Calculated properties

crystal  symmetry  system  experiment  theory  remark  result
orthorhombic PtPdSi2  Pmn2_1, orthorhombic  Si_i×, 32-atom cell, from the pure elements  -  PET-OMat-S (machine-learned potential)  -  formation energy E_f 3.34 eV
skippenite (Bi2Se2Te)  R-3m  -  a = 4.218, c = 29.24 Å (tetradymite type), density = 7.94 g/cm³ (tetradymite structure, from X-ray cell)  r²SCAN+D3(BJ)  -  a-axis lattice constant 4.235 angstrom; lattice parameter c 29.78 angstrom; density ρ 7.575 g/cm³; mean nearest-neighbour (NN) spacing 2.941 angstrom; mean interlayer spacing ⟨d⟩ 9.927 angstrom
TaMoN  P4/nmm  (100) surface, 4.6 Å film  -  PBE  -  mean nearest-neighbour (NN) spacing 2.058 angstrom; separation of the film's two opposite outermost atomic planes 3.087 angstrom; minimum distance between any two atoms 1.995 angstrom
tetragonal HfZrSi2O8  I-4m2, tetragonal  V_Si× (site 2 of 2), 36-atom cell, from the pure elements  -  SevenNet-0 (machine-learned potential)  -  formation energy E_f 14.12 eV
trigonal ordered NbS0.5Se1.5  P3m1, trigonal  P_S, 1 in 4  -  GFN1-xTB (tight binding)  doubtful: it relaxed to a cell whose proportions differ from the given one's by over 8%  density of states within about 0.4 eV of the Fermi energy 0.956 states/eV per atom
GaAl4AsP4  I-4  -  -  HSE06@PBE  -  computed energy gap 2.25 eV
TlSe-type TlInS2 (100)  -  7.7 Å film  -  r²SCAN+rVV10  -  VBM depth below vacuum 6.29 eV
tetragonal VSb2  I4/mcm, tetragonal  -  -  PBEsol  -  heat of formation -0.13 eV/atom
rhombohedral Sc2InAl2N5  R3m, rhombohedral  V_In×, 40-atom cell  -  r2SCAN  doubtful: the moment doesn't fit the electron count, so bands are partly filled on this k-mesh  total magnetic moment per cell 1.219 μ_B; maximum atom-resolved spin moment 0.205 μ_B
hexagonal NaBi4O6I  P6/mmm, hexagonal  -  -  PBEsol  doubtful  orientationally averaged effective hole mass (harmonic average) 1.427 m_0
FeB-type TiSi  Pnma  (010) surface, 7.2 Å film  -  LDA  doubtful: it includes the strain energy of another functional's geometry  specific surface energy 2.38 J m⁻²
HfBiZn  P4/mmm  (110) surface, 4.6 Å film  -  PBEsol  -  computed energy gap 0.00 eV
monoclinic Si3CGe2  Cm, monoclinic  V_Si× (next to 1 C), 30-atom cell  -  revPBE  -  density of states within about 0.4 eV of the Fermi energy 0.184 states/eV per atom
rhombohedral ZnCdP2O6  R3, rhombohedral  -  -  SevenNet-0+D3(BJ) (machine-learned potential)  -  highest Gamma-point phonon wavenumber of the calculated cell 1151 cm⁻¹
cubic VFeBi  F-43m, cubic  Ta_V, 1 in 8  -  PBEsol  -  a-axis lattice constant 5.879 angstrom; doped-site bond distance d_avg, averaged over the 4 nearest neighbours 2.562 angstrom; relative change in volume per atom 1.109 %
tetragonal YBi2O4Cl  P4/mmm, tetragonal  Sn_Bi, 1 in 8  -  r2SCAN  -  computed E_gap (HOMO-LUMO) 0.865 eV
WMoSTe3  P3m1  Bi substituting for Mo, 1 in 4  -  rVV10  -  substitution energy 3.17 eV
monoclinic VWSi4 (110)  C2/m, monoclinic  8.8 Å film  -  r2SCAN  -  work function Φ 5.04 eV
tetragonal ordered Sn0.25Si0.25Ge0.5  P-4m2, tetragonal  -  -  GFN1-xTB (tight binding)  -  elastic-constant Debye temperature TD 271.3 K
hexagonal ordered Hf0.5Zr0.5  P-6m2, hexagonal  Y_Zr, 1 in 18  -  r2SCAN  doubtful: it includes the strain energy of another functional's geometry  substitution energy 0.41 eV
Sr2HfZrO6  C2/m  -  -  PBEsol  doubtful  orientationally averaged effective hole mass (harmonic average) 2.232 m_0
trigonal TaSn4S10  P-3m1, trigonal  V_S× (site 3 of 5), 45-atom cell, from the pure elements  -  MACE-MPA-0 (machine-learned potential)  doubtful: it includes the strain energy of another functional's geometry  formation energy E_f 1.75 eV
trigonal Cd4SSe2Te  P3m1, trigonal  V_Se× (site 2 of 2), 32-atom cell, from the pure elements  -  PBE  doubtful  formation energy E_f 2.67 eV
Sb4S3Se3  P2/m  sheet, 2 layers  -  HSE06@PBE  -  EA 4.79 eV